LDA gives AgLu$_2$Si$_3$ (space group Imm2, no. 44) a net spin moment of 0.00 μ_B/atom. r2SCAN gives the (11-21) face of SrN$_3$F (space group P-6m2, no. 187) a surface energy per unit area of 0.39 J/m2. DD-r2SCANH with spin-orbit coupling predicts that TiHf$_2$O$_6$ (space group Pbcn, no. 60) has a calculated electronic band gap of 5.67 eV. r2SCAN+rVV10 predicts that BiSeCl (space group Pnma, no. 62) has a shear modulus of 11 GPa and a Young's modulus of elasticity of 29 GPa. r2SCAN predicts that the (1 0 2) face of W$_2$Nb (space group I4/mmm, no. 139) has a vacuum work function of 4.42 eV. r2SCAN gives GeTeO$_5$ (space group P-1, no. 2) a net spin moment of 0.00 μ_B/atom. HSE06, with r2SCAN's spin-orbit correction predicts that As2TeO8 (space group Cc) (wavelength: 266, thickness: 1200, diameter: 40, bias: 3, gap: HSE06, bands: semilocal) has a calculated bandgap of the photodiode absorber of 3.50 eV. HSE06 predicts that AlSiAsO$_5$ (space group C2/m, no. 12) has a calculated E$_g$ (direct) of 4.96 eV. r2SCANh predicts that Ti$_2$Bi$_2$O$_7$ (space group P3$_1$, no. 144) (remark: without LO-TO splitting) has a highest optical phonon frequency at Γ of 814 1/cm. r2SCAN predicts that MgK$_6$Cl$_8$ (space group I4/mmm, no. 139) has a volume per atom of 30.3 Å3/atom. r2SCAN predicts that Zn$_2$AuAg (space group P2$_1$, no. 4) has a √⟨v_F²⟩ of 10.88 10⁵ m/s, a plasma frequency ω$_p$ along a of 7.00 eV, a ħω_p,b of 6.89 eV and an intraband plasma frequency for c-axis polarisation of 7.13 eV. r2SCAN+rVV10 gives the (2 1 0) face of InCs$_2$SbCl$_6$ (space group Fm-3m, no. 225) (remark: perhaps lowered by a distortion) a surface energy per unit area of 0.18 J/m2. Boltzmann equation in r2SCAN predicts that Be$_3$Se$_2$S (space group Cmc2$_1$, no. 36) (temperature: 300) has an average lattice thermal conductivity at 300 K (r2SCAN) of 44.3 W m⁻¹ K⁻¹, a worst-direction phonon thermal conductivity k$_{ph}$ at 300 K (Boltzmann transport, r2SCAN) of 42.31 W m⁻¹ K⁻¹, a max/min LTC anisotropy at 300 K (DFT-r2SCAN + BTE) of 1.10, a mean relative phonon linewidth at 300 K (BTE, r2SCAN) of 0.30 % and a Wigner coherence term as a fraction of the total lattice thermal conductivity at 300 K (r2SCAN, Boltzmann transport) of 0.20 %. r2SCAN+rVV10 gives Au$_2$Pd$_7$Y$_3$ (space group P2/m, no. 10) a heat of formation of -0.91 eV atom⁻¹. r2SCAN+rVV10 gives SbAsS$_3$ (space group P2$_1$, no. 4) a B$_0$ of 15 GPa. r2SCAN gives Sn$_4$GaInK$_2$ (space group Cc, no. 9) a volume per atom of 30.6 Å3/atom.